Computed values

Task: estimate the rev-vdW-DF2 result for HCOOH* decomposition to COOH* + H* over Ru(10$\bar{1}$5) in the presence of coadsorbed ethylcyclopentadienyl (EtCp) at 1.8 nm⁻² (simulation cell of 1.69 nm² in the surface plane) (remark: this method missed its lab check on clean surfaces' barriers; the clean surface was searched harder than the layer; the saddle is mainly another motion than the bond's breaking; the clean surface's cell may differ in width; the clean surface's value is doubtful).
Answer: E$_{TS}$(covered) − E$_{TS}$(clean), both relative to the gas phase -0.05 eV

Q: What does r2SCAN meta-GGA give for Nb$_\text{Ti}$ in tetragonal Ti-Al compound TiAl$_3$ in I4/mmm (chemical potentials bounded by the elemental phases or spontaneous vacancy formation, competing compounds not considered) (remark: not checked against measurements)?
A: The solution energy of Nb under Ti-rich conditions, relative to bulk Nb is -0.18 eV and the solution energy of Nb under Al-rich conditions, relative to bulk Nb is -1.92 eV.

Q: What does HSE06 on r2SCAN geometries give for Ta interstitial at the perfect screw (0°) dislocation in cubic Si in Fd$\bar{3}$m (Burgers vector 1/2⟨110⟩, line along ⟨110⟩, core structure: glide set, reconstructed with a double period, one defect per 15.4 Å of line) (remark: not checked against measurements)?
A: The 0/-1 charge-state transition energy in the bulk crystal, away from the dislocation, referenced to the bulk valence band edge is 0.98 eV.

Task: estimate the HISS result for an O vacancy with added NH near the interface of amorphous SiO$_2$ on amorphous InGaZnO$_4$ (2.2 Å from interface 1 on the amorphous InGaZnO$_4$ side) (remark: one site in one model; the passivant doesn't stay bonded at the defect; a nearby site is lower; a lower state of another sort isn't counted; includes a wider rearrangement of the stack; an unsure charge correction; the same calculation in HSE06 missed its lab check).
Answer: defect level (+6/+5) above E$_V$ of a-InGaZnO$_4$ 1.74 eV

Q: What does rev-vdW-DF2 give for subsurface interstitial F under the Si-terminated PtSi(011) surface (axes b < a < c, the most weakly bound atom of an adsorbed layer of 5.1 F atoms/nm² (4 per cell), with the others left on the surface, most stable site 2.37 to 4.73 Å deep)?
A: The smallest of the three fluorine vibration frequencies in the rigid-lattice approximation is 175 cm^-1, the middle of the three vibrational frequencies of F (host atoms fixed) is 260 cm^-1 and the highest of the three F normal-mode frequencies in a rigid host is 611 cm^-1.

Q: What does RPBE at r2SCAN's lattice give for the (C$_\text{O}$ + Nb$_\text{Zr}$) complex in baddeleyite (ZrO$_2$) (q = -2, 4-coordinate O site, point group C1)?
A: The C–Nb bond length at the defect is 2.007 Å.

Task: estimate the HSE06 on r2SCAN geometries result for N-site C at an a+c mixed threading dislocation (TMD) in hexagonal AlN (aluminum nitride) in P6$_3$mc (1/3⟨11-23⟩(1$\bar{1}$00) slip system, dislocation line along [0001], lowest-energy core configuration found, 1 defect per 10.0 Å of dislocation length) (remark: the same calculation in r2SCAN missed its lab check in Si; may not be converged with the cell's size).
Answer: E$_b$ to the dislocation (E$_b$ > 0 attractive), E$_F$ − E$_{VBM}$ = 1.35 eV 2.97 eV and E$_b$ to the dislocation (E$_b$ > 0 attractive), E$_F$ − E$_{VBM}$ = 4.15 eV 1.09 eV

Task: estimate the r2SCAN meta-GGA result for the (Ga$_\text{Al}$ + Zr$_\text{Al}$) complex in α-Al$_2$O$_3$ (charge -1, atom: Ga with 3 O at 1.92 Å, part of the defect).
Answer: ground-state q$_{Bader}$(Ga) 1.09 e

Task: estimate the r2SCAN meta-GGA result for diffusion of the interstitial B along the Σ3 (111)[1-10] symmetric tilt grain boundary in CsCl-type RuAl (remark: not checked against measurements; some host atoms leave their sites in the lowest form).
Answer: activation energy for migration along [1$\bar{1}$0] 0.91 eV, activation energy for migration along [11$\bar{2}$] 0.91 eV, lowest activation energy for migration along the boundary minus that in the bulk -0.47 eV and migration barrier in the easiest direction minus the bulk's, plus the segregation energy -0.59 eV

Q: What does r2SCAN+rVV10 give for the band of the Si-O stretch of OH bonded to Hf and Si (one mode per cell) at the reacting site before the step O-HfI3* + H → O-HfI2* + HI (earlier: HfI4 binds at O-H and loses I as HI) on α-cristobalite SiO$_2$(101) surface with 4.9 single silanol groups per nm² (lateral cell size 1.6 nm²) (remark: such values missed their lab check in r2SCAN+rVV10; less sure, as it couples to atoms that were held)?
A: The harmonic wavenumber is 817 cm^-1 and the harmonic wavenumber with deuterium substituted for hydrogen is 803 cm^-1.

Task: estimate the binary-encounter-Bethe (BEB) theory on G0W0 levels//ωB97X-D3(BJ) result for gaseous Bi(SH)3 (name: tris(sulfanyl)bismuth) (remark: this method missed its lab check).
Answer: maximum total electron ionization cross section σ$_{max}$ 18.4 Å²

Task: estimate the r2SCAN on HSE06 geometries result for Rh$_\text{Hf}$ in m-HfO$_2$ (charge 0, spin 1/2, about C1 symmetry, nucleus: O with 3 Hf at 2.08 to 2.13 Å, 2.67 Å from the atom with the most spin) (remark: in a test radical the isotropic part was over 25% off the all-electron value).
Answer: isotropic part of the ¹⁷O hyperfine tensor -22.8 MHz and A$_{dip}$(¹⁷O) (A∥ = A$_{iso}$ + 2A_dip) -12.2 MHz